DFT (r2SCAN) run on CaAg2 (Imma, orthorhombic) finished: net moment = 0.00 μB per atom
DFT (LDA) run on Rb2MgSiO4 (I-4, tetragonal) finished: volume = 15.0 Å³ per atom